Simulation summary

bare monoclinic ZrO2(-111), surface Zr atom (bonded to 6 O, and to N of the adsorbate; 0.9 Å below the adsorbate-free surface's top heavy atom; one of 2 alike) beside intact adsorbed Hf(NMe2)4, coverage 0.75 per nm² by PBEsol ΔSCF on r2SCAN+rVV10 geometries (remark: its lab check passed, but had no case like this; less sure for a transition metal in a compound) => Zr 3d5/2 core-level shift with respect to the substrate line -0.29 eV
(101) surface of α-cristobalite SiO2 with a single-silanol density of 4.9 nm⁻², Zr atom (in C9H17N2Zr; bonded to 2 N and 5 C, and to O of the surface) of the adsorbed product of the step O-H* + ZrCp(NMe2)3 → O-Zr(C5H5)(NMe2)2* + HNMe2, at a coverage of 0.61/nm² by r2SCAN ΔSCF on r2SCAN+rVV10 geometries (remark: not checked against measurements; the product may have lower forms; less sure for a transition metal in a compound) => core-level Zr 3d5/2 binding-energy shift (relative to Zr bonded to 3 N and 5 C in gaseous ZrCp(NMe2)3) 0.96 eV, initial-state part of the Zr 3d5/2 shift (relative to Zr bonded to 3 N and 5 C in gaseous ZrCp(NMe2)3) 1.35 eV, final-state (screening) part of the Zr 3d5/2 shift (relative to Zr bonded to 3 N and 5 C in gaseous ZrCp(NMe2)3) -0.39 eV